HSE06 hybrid DFT predicts that NiAgPd2Au2 in P3m1 (on the lattice of NiAgPd2In2) has a computed bandgap of 0.00 eV.

DFT-LDA predicts that MgGa2GeO6 in R-3 has a ΔE_f of -2.28 eV per atom.

DFT-LDA predicts that rhombohedral ZrS2 in R-3m has a computed smallest valence-to-conduction band gap at the same k-point of 1.454 eV.

HISS predicts that rhombohedral Al2Sc3Y3N8 in R3m (+1.5% axial strain in the [1-100] direction) has a computed bandgap of 1.59 eV.

DFT-LDA predicts that rhombohedral COS in R3m (at a pressure of 1 GPa) has an atomic volume of 16.6 A^3/atom.

BEEF-vdW predicts that monoclinic Co2Zr2Sc3 in C2/m has a density of states N(E) averaged over approximately E_F ± 0.2 eV of 1.103 states/eV per atom.

LAK predicts that tetragonal Mg4Sb2N in I4/mmm has a density of states N(E) averaged over approximately E_F ± 0.2 eV of 0.383 states/eV per atom.

DFT (PBEsol) gives orthorhombic GaSc2Sb in Cmcm (-3.6% axial strain in the [001] direction) an atomic volume of 21.7 A^3/atom.

EAM (force field) gives orthorhombic CuPt2Pd2 in Cmcm a lowest zone-centre optic mode frequency (negative when imaginary) of 73.84 cm^-1.

BEEF-vdW predicts that orthorhombic SnAl2Cu3 in Amm2 (remark: doubtful: it includes the strain energy of another functional's geometry) has a ΔE_f of 0.03 eV per atom.

PBE0 gives tetragonal ZnLi2GeS4 in I-42m a computed smallest valence-to-conduction band gap at the same k-point of 4.121 eV. Measurements on ZnLi2GeS4 (β, monoclinic, Pc) find a band gap of 3.49 eV.

HSE06 hybrid DFT gives cubic Ga2Ti6S in Fm-3m (remark: without LO-TO splitting) a top zone-centre optical mode of 496 cm^-1.

HSE12 gives hexagonal Bi2FeY6 in P-62m a computed bandgap of 0.00 eV.

optB88-vdW predicts that C16H22N2O4S in P1 has a computed smallest valence-to-conduction band gap at the same k-point of 1.863 eV.

DFT-LDA gives Zr2CrIr2CuGa2 in P-4m2 a net spin moment of 0.19 μB/atom.

HSE06 hybrid DFT predicts that trigonal Bi2CoO6 in P-31m (remark: doubtful) has a computed bandgap of 0.36 eV.

vdW-DF2 gives HfW2O8 in P-3m1 a bulk modulus of 35 GPa. Measurements on HfW2O8 (α, P213) find a bulk modulus of 69 GPa (298 K).

GFN1-xTB (tight binding) predicts that 6H-SiC (shear strain of +1.8% between the [11-20] and [1-100] directions) (remark: doubtful) has a conduction-band effective mass of 0.61 m0. When unstrained SiC (6H, P63mc) is measured, the electron mass is 0.61 m_e.

HSE12s predicts that monoclinic C6H8N2O2 in P21/c has a computed smallest valence-to-conduction band gap at the same k-point of 3.374 eV.

HISS gives Co3Zn2B2 in Cmmm (no spin) a ΔE vs. the FM-initialized calculation of 907.6 meV per Co atom.

MS2 predicts that B6As in R-3m (+2.25% shear strain between [0001] and [11-20]) has a hole effective mass (harmonic mean over directions) of 0.577 m0, an energy difference ΔE with respect to the unstrained lattice of 2.721 meV per atom and a shear stress of 4.221 GPa.

r2SCAN meta-GGA predicts that trigonal Cu4Cd2S5Se in P3m1 has a ΔE_f of -0.35 eV per atom.

BEEF-vdW gives orthorhombic Co5Rh3 in Pmm2 a density of states N(E) averaged over approximately E_F ± 0.2 eV of 1.155 states/eV per atom, a spin polarization near E_F of -12.49 % and a maximum site-projected spin moment of 1.793 Bohr magnetons.

DFT-LDA predicts that orthorhombic Ir2Ti4Si3Ge in Immm (remark: doubtful: it includes the strain energy of another functional's geometry) has a total energy with respect to the Amm2-ordered phase of -0.847 meV per atom.